{"compound": "R-3 ZnGeO3(0001) deposited on Fm-3m PbS(111)", "method": "r2SCAN+rVV10 with HSE06 band edges", "CBO (ZnGeO3 relative to PbS) [eV]": 0.94}